Computed values

## SnTi4PN2 (P-6m2, hexagonal), (11-20) face, thickness t = 7.8 Å
HSE results
theoretical band-gap energy: 0.00 eV

## barium molybdate (P21/m, monoclinic), (001) face, thickness t = 14.9 Å
HISS+SOC results
theoretical band-gap energy: 6.42 eV
lab value: bulk BaMoO4 (scheelite, I41/a): optical gap = 4.5 eV (powder, ball-milled 5 h at 500 rpm, crystallite size 24 nm, UV-Vis absorption)

## intermetallic Mg2Pd3Sn2 (R3m, rhombohedral), (11-20) face, thickness t = 11.2 Å
HSE results
theoretical band-gap energy: 0.00 eV

## YWC2 (yttrium tungsten carbide) (Pnma, orthorhombic), (110) face, thickness t = 4.3 Å
HSE12s+SOC results
theoretical band-gap energy: 0.00 eV

## intermetallic TiNiAl2 (Cmcm, orthorhombic), (001) face, thickness t = 9.4 Å
r²SCAN results
theoretical band-gap energy: 0.00 eV

## Ni3Ge4 (nickel germanide) (C2/m, monoclinic), (001) face, thickness t = 9.3 Å
HISS results
theoretical band-gap energy: 0.00 eV

## SnSi5N8 (Pm)
CAM-B3LYP results
theoretical band-gap energy: 7.87 eV

## InBiTe2 (R-3m), (11-20) surface, 4.5 Å film
HSE results
theoretical band-gap energy: 1.01 eV